compound  system  functional  remark  result
thermal NiAl ALD on NiAl(110) (Al/Ni termination) with the pulse sequence Ni(Me-amd)2 → Al(CH₃)₂Cl → H₂  doses: 10 Pa for 2 s then 100 Pa for 10 s then 100 Pa for 10 s, with 5 s purges, Me-amd: N,N'-dimethylacetamidinate  a mean-field microkinetic model on RPBE//rev-vdW-DF2 (worse than guessing on published processes)  this model missed its lab check; growth from the precursor alone may be false; the precursor already loosens a ligand as it lands; the model has no sink for the precursor's carbon, so any that stays limits growth; unlimited, CVD-like growth from an endless supply of gas, off the film's composition, with solid C favoured  net per-cycle Al growth at 200 °C 0.00 atoms/nm²; net per-cycle Ni growth at 200 °C 0.78 atoms/nm²; net per-cycle Al growth at 300 °C 0.89 atoms/nm²; net per-cycle Ni growth at 300 °C 7.2 atoms/nm²
thermal ALD of CuAl2 on Al-terminated θ-CuAl2(001) from Cu(hfac)2, then Al(CH3)3, then H2  doses: 10 Pa for 2 s then 100 Pa for 10 s then 100 Pa for 10 s, with 5 s purges, hfac: hexafluoroacetylacetonate  a mean-field microkinetic model on optB88-vdW//rev-vdW-DF2 (worse than guessing on published processes)  this model missed its lab check; the precursor already loosens a ligand as it lands; the model has no sink for the precursor's carbon, so any that stays limits growth; saturation is unsure, as dense layers rebuild the surface; no growth of CuAl2, with solid C favoured; that may be false, as this functional puts deposition too far uphill; not yet steady  net per-cycle Al growth at 200 °C -0.018 atoms/nm²; net per-cycle Cu growth at 200 °C -0.0065 atoms/nm²; net per-cycle Al growth at 300 °C -0.0064 atoms/nm²; net per-cycle Cu growth at 300 °C 0.00 atoms/nm²
thermal ALD of RuAl on Al-terminated RuAl(100) from Ru(tmm)(CO)3, then Al(CH3)3  doses: 10 Pa for 2 s then 100 Pa for 10 s, with 5 s purges, tmm: trimethylenemethane  a mean-field microkinetic model on RPBE//rev-vdW-DF2 (worse than guessing on published processes)  this model missed its lab check; growth from the precursor alone may be false; the model has no sink for the precursor's carbon, so any that stays limits growth; no growth of RuAl, with solid C favoured; that may be false, as this functional puts deposition too far uphill; not yet steady  net per-cycle Al growth at 300 °C 0.059 atoms/nm²; net per-cycle Ru growth at 300 °C 0.00 atoms/nm²
thermal ALD of RhAl on Al/Rh-terminated RhAl(110) from RhCp(CO)2, then Al(C2H5)3  doses: 10 Pa for 2 s then 100 Pa for 10 s, with 5 s purges  a mean-field microkinetic model on optB88-vdW//rev-vdW-DF2 (worse than guessing on published processes)  this model missed its lab check; the model has no sink for the precursor's carbon, so any that stays limits growth; no growth of RhAl, with solid C favoured; that may be false, as this functional puts deposition too far uphill  net per-cycle Al growth at 100 °C 0.00 atoms/nm²; net per-cycle Rh growth at 100 °C 0.00 atoms/nm²; net per-cycle Al growth at 300 °C 0.00 atoms/nm²; net per-cycle Rh growth at 300 °C 0.00 atoms/nm²; net per-cycle Al growth at 400 °C 0.00 atoms/nm²; net per-cycle Rh growth at 400 °C 0.00 atoms/nm²
thermal ALD of TiAl on Al-terminated γ-TiAl(110) from Ti(N(CH3)2)4, then Al(CH3CH(CH2)CH3)3  doses: 10 Pa for 2 s then 100 Pa for 10 s, with 5 s purges  a mean-field microkinetic model on optB88-vdW//rev-vdW-DF2 (worse than guessing on published processes)  this model missed its lab check; the model has no sink for the precursor's carbon, so any that stays limits growth; saturation is unsure, as dense layers rebuild the surface; no growth of TiAl, with solid AlN favoured; that may be false, as this functional puts deposition too far uphill; the co-reactant alone keeps depositing its own metal  net per-cycle Al growth at 300 °C 0.58 atoms/nm²; net per-cycle Ti growth at 300 °C 0.00 atoms/nm²
thermal ALD of Al3Sc on Al/Sc-terminated Al3Sc(111) from Sc(MeCp)3, then Al(CH3)3  doses: 10 Pa for 2 s then 100 Pa for 10 s, with 5 s purges  a mean-field microkinetic model on optB88-vdW//rev-vdW-DF2 (worse than guessing on published processes)  this model missed its lab check; growth from the precursor alone may be false; the precursor already loosens a ligand as it lands; the model has no sink for the precursor's carbon, so any that stays limits growth; the cycles deposit an excess of the co-reactant's metal, with solid C favoured; the co-reactant alone keeps depositing its own metal; the precursor alone deposits more if its residues can form a compound  net per-cycle Al growth at 400 °C 2.2 atoms/nm²; net per-cycle Sc growth at 400 °C 0.00 atoms/nm²
IrAl thermal ALD with alternating IrF₆ and Al(C₂H₅)₃ pulses, IrF₆ first, on IrAl(110) with mixed Al–Ir termination  doses: 10 Pa for 2 s then 100 Pa for 10 s, with 5 s purges  a mean-field microkinetic model on optB88-vdW//rev-vdW-DF2 (worse than guessing on published processes)  this model missed its lab check; saturation is unsure, as dense layers rebuild the surface; no growth of IrAl, with solid C favoured; that may be false, as this functional puts deposition too far uphill  net per-cycle Al growth at 100 °C 0.00 atoms/nm²; net per-cycle Ir growth at 100 °C 0.00 atoms/nm²
Ta((CH₃)₃CN)(N(CH₃)₂)3/Al(CH₃)₃ thermal ALD process for Al₃Ta on Al-terminated Al₃Ta(110)  doses: 10 Pa for 2 s then 100 Pa for 10 s, with 5 s purges  a mean-field microkinetic model on optB88-vdW//rev-vdW-DF2 (worse than guessing on published processes)  this model missed its lab check; growth from the precursor alone may be false; the model has no sink for the precursor's carbon, so any that stays limits growth; the cycles deposit an excess of the co-reactant's metal, with solid C favoured; the co-reactant alone keeps depositing its own metal; the precursor alone deposits more if its residues can form a compound  net per-cycle Al growth at 400 °C 2.8 atoms/nm²; net per-cycle Ta growth at 400 °C 0.00 atoms/nm²
CoAl thermal ALD with alternating Co₂(CO)₈ and Al(C₂H₅)₃ pulses, Co₂(CO)₈ first, on CoAl(110) with mixed Al–Co termination  doses: 10 Pa for 2 s then 100 Pa for 10 s, with 5 s purges  a mean-field microkinetic model on RPBE//rev-vdW-DF2 (worse than guessing on published processes)  this model missed its lab check; growth from the precursor alone may be false; the model has no sink for the precursor's carbon, so any that stays limits growth; unlimited, CVD-like growth from an endless supply of gas, off the film's composition, with solid C favoured  net per-cycle Al growth at 100 °C 0.00 atoms/nm²; net per-cycle Co growth at 100 °C 1600 atoms/nm²; net per-cycle Al growth at 200 °C 0.00 atoms/nm²; net per-cycle Co growth at 200 °C 120000 atoms/nm²; net per-cycle Al growth at 300 °C 0.20 atoms/nm²; net per-cycle Co growth at 300 °C 160000 atoms/nm²
thermal ALD of Al3Ti on Al-terminated Al3Ti(110) from Ti(N(CH3)2)2Cl2, then Al(N(CH3)2)3, then H2  doses: 10 Pa for 2 s then 100 Pa for 10 s then 100 Pa for 10 s, with 5 s purges  a mean-field microkinetic model on rev-vdW-DF2 (worse than guessing on published processes)  this model missed its lab check; growth from the precursor alone may be false; the model has no sink for the precursor's carbon, so any that stays limits growth; saturation is unsure, as dense layers rebuild the surface; no growth of Al3Ti, with solid C favoured; that may be false, as this functional puts deposition too far uphill; the precursor alone deposits more if its residues can form a compound; not yet steady  net per-cycle Al growth at 400 °C 0.18 atoms/nm²; net per-cycle Ti growth at 400 °C 0.056 atoms/nm²